DFT results

| Formula | Space group | Case | expt. | Method | Remark | Result |
|---|---|---|---|---|---|---|
| rhombohedral Hg3CdSn4(BO3)8 | R-3, #148 | (10-11) face | - | band alignment in G0W0 (on r²SCAN's bands) | about 1.4 eV less on a face of like energy | G₀W₀ ionisation potential (IP) 9.10 eV; EA (G0W0, most stable surface) 4.63 eV |
| monoclinic TaS3 | C2/m, #12 | - | TaS3 (monoclinic, P21/m): density = 6.2 g/cm³ (X-ray diffraction) | r²SCAN+rVV10 | - | mass per unit volume 6.02 g/cm^3; formation energy ΔEcp relative to the most competing phases 18 meV/atom; energy of cohesion 5.34 eV/atom; DOS at the Fermi level 0.07 per eV per atom |
| MgNiIrIn | F-43m | (111) surface, no spin | - | PBEsol | - | surface energy γ 1.56 J m⁻² |
| trigonal PaAlC2 | P3m1, #156 | - | - | r²SCAN | - | mass per unit volume 7.82 g/cm^3; formation energy ΔEcp relative to the most competing phases 235 meV/atom; energy of cohesion 6.48 eV/atom |
| cubic Mn3GaN | Pm-3m, #221 | - | - | r²SCAN | - | magnetic moment 0.69 μ_B/atom |
| rhombohedral LiPt2Al4 | R-3m, #166 | - | - | r²SCAN | - | area-averaged γ of the equilibrium crystal shape (ECS) 1.33 J m⁻²; Wulff area fraction of the main facet family 36 %; ECS flatness 1.16; Wulff shape elongation 1; Wadell sphericity of the Wulff polyhedron 0.92; nanoparticle formation energy (size 5 nm) -0.778 eV/atom |
| alpha-SnS | - | - | density = 5.22 g/cm³ (herzenbergite) | vdW-DF3-opt2 | - | mass per unit volume 5.13 g/cm^3; formation energy ΔEcp relative to the most competing phases -123 meV/atom |
| monoclinic HgCdBe3Se5 | P2_1, #4 | - | - | r²SCAN+rVV10 | - | mass per unit volume 5.82 g/cm^3; formation energy ΔEcp relative to the most competing phases 36 meV/atom; energy of cohesion 3.44 eV/atom |
| hexagonal Ti5C4Bi | P6_3/mmc, #194 | - | - | r²SCAN | - | atomic volume 12.3 Å3/atom |
| orthorhombic Li4CdTe3 | C222_1, #20 | (100) face | - | r²SCAN+rVV10 | - | E_vac − E_VBM 4.53 eV |
| orthorhombic GaAl3N4 | Cmcm, #63 | - | - | HSE06 | - | heat of formation -1.23 eV/atom |
| tetragonal Li2MgGeSe4 | I-42m, #121 | - | - | r²SCAN | - | magnetic moment 0.00 μ_B/atom |
| orthorhombic SrLaYO4 | Pnma, #62 | - | - | r²SCAN | - | mass per unit volume 5.80 g/cm^3; formation energy ΔEcp relative to the most competing phases 15 meV/atom; energy of cohesion 6.57 eV/atom |
| PdPtGaAl | P21 | (100) surface | - | r²SCAN | - | workfunction 4.56 eV |
| orthorhombic AgPSe | Pnma, #62 | - | - | r²SCAN | - | bulk modulus K 53 GPa |
| cubic Sc2RhIn | Fm-3m, #225 | neutral In vacancy defect (VIn) | - | r²SCAN | - | change in net magnetic moment per vacancy 0.00 μB |
| hexagonal LaNi2Zn3 | P6/mmm, #191 | (30-31) face, spin polarization neglected | - | r²SCAN | - | surface energy γ 1.27 J m⁻² |
| monoclinic Mg3Se2S | Cc, #9 | (101) face | - | r²SCAN | - | surface energy γ 0.58 J m⁻² |
| NH4TlGe2Cl6 | P21 | - | - | r²SCAN+rVV10 | - | mass per unit volume 3.35 g/cm^3; energy of cohesion 3.22 eV/atom |
| orthorhombic LiCuSnTe2 | Pnma, #62 | - | - | r²SCAN+rVV10 | - | heat of formation -0.43 eV/atom |
| trigonal ZnBe3Te4 | P3m1, #156 | H interstitial (H_i) | - | r²SCAN+rVV10, against HSE06's band edges | - | donor ionization energy ΔED from the conduction band edge 2.12 eV; acceptor ionisation energy (EA − EV) 0.26 eV; deepest defect level measured from the nearest band edge 0.26 eV; H⁺ interstitial formation energy at the valence band edge 1.85 eV |
| tetragonal ThRu2Ge2 | I4/mmm, #139 | - | - | r²SCAN | - | magnetic moment 0.00 μ_B/atom |
| orthorhombic CuAlSe2 | Pmc2_1, #26 | - | CuAlSe2 (chalcopyrite, I-42d): band gap = 2.7 eV (direct) | HSE06 | - | computed E_gap 2.08 eV |
| tetragonal CuPb2Sn | I4/mcm, #140 | - | - | r²SCAN | - | bulk modulus K 52 GPa |